Calculated properties

At the r²SCAN ΔSCF level, a Ga atom (neighbours O at 1.84, 1.87 and 1.92 Å; H at 1.60 Å; nearest metal Ga at 3.07 Å; 1.6 Å from the defect) at interstitial H (charge -1; as H on metal; nearest metals Ga at 1.6 Å, Zn at 2.1 Å, Ga at 3.2 Å, Zn at 3.4 Å and In at 3.7 Å) in reduced-density amorphous InGaZnO4 (ρ = 4.75 g cm⁻³) (remark: not checked against measurements; a learned potential made the glass; usually not the lowest form at this charge; without the cell's charged background, about 0.2 eV higher per unit of positive charge) shows a core-level Ga 2p binding-energy shift (relative to its element's mean in the defect-free film) of -0.25 eV.